isolated Cu adatom at an Mg-alloyed A-type step edge on Cu(111) (Mg in alternate edge sites) / r²SCAN+rVV10 (remark: the adatom is metastable, as it's lower once it enters or rearranges the surface; the added element's arrangement is assumed) / d$_{NN}$(Cu) at the step foot 2.33 Å / Bader partial charge at the base of the step -0.25 e / absolute Hirshfeld spin magnetic moment at the base of the step 0.00 Bohr magnetons